Within ωB97X-D3(BJ), gaseous CFCl⁺ (doublet, cation of: chlorofluoromethylene) is found to have a harmonic frequency ω_1 (of 3 modes, lowest first) of 481 1/cm, a harmonic frequency ω_2 (of 3 modes, lowest first) of 963 1/cm and a harmonic frequency ω_3 (of 3 modes, lowest first) of 1558 1/cm.

Within PBE0-D3(BJ)/SMD//B3LYP-D4, aqueous Si-Si hydrolysis in SiGe modeled as the SiH2(OH)-Si(GeH3)3 cluster (3 additional explicit water molecules, pure water, direct pathway without an adduct) (remark: this method missed its lab check; the change with temperature is unreliable) is found to have a log10 of the Eyring rate constant per bond (s⁻¹) in pure water at 80 °C of -1.0 and a log10 of the Eyring rate constant per bond (s⁻¹) in pure water at 160 °C of -0.2.

The etch step *WO2F + *F → WO2F2(g) (the W is an adatom, and takes F from the terrace) on W(110) + 8.0 F nm⁻² (terrace) (surface area of 1.13 nm² per cell) was studied in r²SCAN+rVV10 (remark: the saddle may be that of another motion), where its W-F separation at the saddle point (bond formed in the reaction) equals 3.21 Å, its length of the shortest of 3 scissile W-F bonds in the transition-state geometry equals 1.95 Å, its length of the longest of 3 scissile W-F bonds in the transition-state geometry equals 3.59 Å and its lower limit of the imaginary vibrational frequency at the transition state equals 108 1/cm.

V_Ga in InGaZnO4 [P2/m] (Ga and Zn ordered in rows, charge -2, spin 1/2, about Cs symmetry, nucleus: Ga with 5 O at 1.82 to 2.18 Å, 3.92 Å from the atom with the most spin, mean of 2 alike) was studied in r²SCAN on HSE06 geometries (remark: this charge is never the stable one; a lower, rearranged state exists; the state is in doubt), where its ⁶⁹Ga quadrupole coupling constant equals -15.0 MHz and its net spin within the atom's Voronoi cell equals 0.000 electrons.

1/2[1-10](110) slip in AuAl2 [Fm-3m] (interplanar spacing 2.13 Å at the slip plane) was studied in r2SCAN (remark: not checked against measurements), where its γ_us (normal relaxation only) equals 1424 mJ/m², its position of the unstable stacking fault as a fraction of the slip vector (normal relaxation only) equals 0.5 and its ideal shear strength (atoms relaxed only normal to the slip plane) equals 10.91 GPa.

Within optB88-vdW//rev-vdW-DF2, the surface reaction cyclo[C(CHC)CHCHCHCHCH](ads) → cyclo[C(CHC)CHCCHCHCH](ads) + H(ads) on Ru(10-11) (remark: not checked against measurements) is found to have a ΔE_rxn (species adsorbed separately) of 0.36 eV.

polar orthorhombic Hf0.5Zr0.5O2 whose cation sites are 3.12% La and 3.12% Sc, with 1.56% of the O sites vacant to compensate (zero external stress, random alloy modelled by one Hf15Zr15LaScO63 SQS) was studied in r2SCAN, where its mean static dielectric constant at fixed strain equals 24.2, its static k value along the long a-axis at fixed strain equals 21.2, its clamped static relative permittivity along b equals 25.4 and its static dielectric constant along the polar c axis at fixed strain equals 26.0.

Si–Si backbond cleavage by aqueous HF2⁻ at SiH-Si in the H-terminated Si9 dimer cluster model of Si(100) (adduct-free direct pathway, 1 M etchant, 3 added explicit waters) was studied in ωB97M-V/SMD//B3LYP-D4 (remark: this method missed its lab check), where its relative electronic energy of the pre-reactive complex (separated reactants set to zero) equals -21.3 kJ mol⁻¹, its electronic energy of the first transition state relative to the separated reactants (Si-F forms and Si-Si breaks) equals 56.6 kJ/mol, its ΔE_elec of the intermediate (bond ruptured, new substituent on the central atom) relative to infinitely separated reactants equals 34.1 kJ mol⁻¹, its electronic energy ΔE of the second TS (transfer of 2 H) measured from the separated reactants equals 57.6 kJ mol⁻¹ and its electronic energy of the product complex relative to the isolated reactants equals -115.7 kJ mol⁻¹.

the gas-phase dissociation Ru(allyl)Cl(CO)2⁺ → Ru(allyl)Cl(CO)⁺ + CO was studied in ωB97M-V//ωB97X-D3(BJ) (remark: not checked against measurements), where its 0 K dissociation energy equals 1.11 eV.

Within harmonic transition-state theory on rev-vdW-DF2, POF3* → PF3* + O* on Rh(211) (remark: this method missed its lab check on barriers) is found to have a log10 of the forward rate constant in s⁻¹ at 200 °C of 12.2, a log10 of the forward rate constant in s⁻¹ at 300 °C of 12.3, a log10 of the forward rate constant in s⁻¹ at 400 °C of 12.4, a 300 °C reverse rate constant per site at unit coverages, log10(k/s⁻¹) of 6.6 and a reactive sticking coefficient at 300 °C (log10) of 0.0.

Within r²SCAN+rVV10, methanethiol adsorbed on bare Mo(110) slab (A = 1.12 nm² per cell) is found to have a d_min(S_molecule–Mo_surface) of 2.43 Å and a q_Bader of the adsorbed molecule of -0.20 e.

Within DLPNO-CCSD(T)/CBS//B3LYP-D4 plus ωB97M-V/SMD solvation, the cleavage of the silicon–chlorine bond by aqueous F⁻ on a halogen-etched silicon surface modeled as a Si(SiH3)3–Cl cluster (microsolvated by 2 extra waters, 1 mol/L etchant, associative route) (remark: this method missed its lab check; no saddle was found, so a constrained structure stands in for it; in ωB97M-V/SMD it lies below a neighboring minimum, so is no barrier from that side) is found to have a Gibbs energy of activation Δ‡G for TS1 measured from the isolated reactants (formation of the Si-F bond, 25 °C) of 27.4 kJ mol⁻¹.